* CsCl-type PbS, electrons in the conduction band: HSE06 with spin–orbit coupling maximum power factor divided by relaxation time at 300 K 0.98 ×10¹⁰ W/(m K² s)